Simulation summary

Within r2SCAN meta-GGA, HfZr3C2 [P-3m1] is found to have a magnetic moment per atom of 0.0 μB per atom. Within r2SCAN meta-GGA, calcium gold carbide (CaAuC₄) [Pmma] is found to have a formation energy of -0.2 eV/atom. Cs$_2$Mo$_3$Te$_4$ [Pm$\bar{3}$m] was studied in r2SCAN meta-GGA, where its formation energy equals -0.6 eV/atom. CoMnO$_4$ [Pmc2$_1$] was studied in r2SCAN+U+rVV10, where its bulk modulus B equals 78 GPa. KHf$_2$SbS$_6$ [P$\bar{3}$1m] was studied in r2SCAN meta-GGA, where its volume per atom equals 28 Å³/atom. Within r2SCAN meta-GGA, ScAu$_2$In [P4/mmm] is found to have a formation energy of -0.6 eV/atom. K$_2$Gd$_4$MgHf$_2$O$_{12}$ [C2/c] was studied in HSE06 hybrid DFT, where its theoretical bandgap equals 5.2 eV. Within r2SCAN meta-GGA, the (032) face of Mg$_3$Pt$_5$B [Pmc2$_1$] is found to have a γ$_{surf}$ of 1.6 J m-2.